Calculated properties

r²SCAN+rVV10 with HSE06 band edges predicts that antisite indium on the scandium sublattice in Sc3In3ZrSe8 (space group R-3m) (in the growth that favours it most) has a charge-state 0 formation energy (EF at the VB maximum) of 0.68 eV, a charge-state -1 formation energy (EF at the VB maximum) of 0.68 eV and a charge-state -2 formation energy (EF at the VB maximum) of 0.88 eV. r²SCAN+rVV10 with HSE06 band edges gives a hydrogen interstitial in TmOI (space group P4/nmm) a zero-phonon energy for hole capture at a centre of charge 0 of 2.27 eV and a dFC (hole capture, initial charge state 0) of 2.40 eV.